Calculated properties

triclinic Y3CuSnSeS6 (P1, No. 1) (pair in the middle configuration) was studied in AM05 (remark: doubtful: it includes the strain energy of another functional's geometry), where its defect pairing energy (negative when pairing is favourable) equals -0.021 eV.
Substitutional phosphorus on the oxygen site (P_O) (site 2 of 3) in monoclinic BaV2O6 (C2/m, No. 12) (substituted fraction x = 1/36) was studied in HSE06 (remark: doubtful: it includes the strain energy of another functional's geometry), where its substitution energy E_sub equals 5.6 eV.
Within r2SCAN, orthorhombic In2NbPO8 (Amm2, No. 38) is found to have an average volume per atom of 13 A^3/atom.
Within r2SCAN, tetragonal La4PdAg3 (P4/mmm, No. 123) is found to have an electronic DOS in a window of about ±0.2 eV centered on the Fermi energy of 0.957 states/eV per atom.
Within PBEsol, substitutional zinc on the arsenic site (ZnAs) (site 2 of 3) in orthorhombic La2AgCu3As4 (C222, No. 21) (substituted fraction x = 1/12) is found to have a substitution energy E_sub of 0.3 eV.
Substitutional palladium on the nickel site (PdNi) in hexagonal Ni3In (P63/mmc, No. 194) (substituted fraction x = 1/18) was studied in HISS (remark: doubtful: the cells may differ in a second way, such as a distortion that only some of them made, so their differences needn't come from the stated change), where its electronic DOS in a window of about ±0.4 eV centered on the Fermi energy equals 0.224 states/eV per atom, its spin polarization ratio near the Fermi energy equals 6.72 %, its net spin magnetic moment per cell equals 14.15 μ_B and its largest atomic spin magnetic moment equals 0.935 μ_B.
Within PBEsol, the neutral chlorine self-interstitial (Cl_i) in tetragonal Cs3MnCl5 (I4/mcm, No. 140) (36 atoms per supercell, pure elements as reference) is found to have a ΔE_f of -0.5 eV.
Within PET-OMat-S+D3(BJ) (machine-learned potential), orthorhombic In2Al3As4Sb (Imm2, No. 44) is found to have an average volume per atom of 26 A^3/atom.
Within vdW-DF3-opt1, tetragonal NaTaN2 (I-42d, No. 122) is found to have an electron effective mass m* of 0.72 m_e.
Within HSE06, the (10-10) facet of hexagonal Au7Cu2 (P-62m, No. 189) (13.3 Å thick layer) (remark: doubtful) is found to have an electron work function of 5.0 eV.
LaYFe2CSi2 (Cm) was studied in HSE06, where its calculated VBM–CBM gap equals 0.0 eV.
A (101) slab of Sc3CuAl2 (slab thickness ca. 12 Å, Miller indices {310} referred to the underlying cubic lattice) was studied in HSEsol, where its calculated VBM–CBM gap equals 0.0 eV.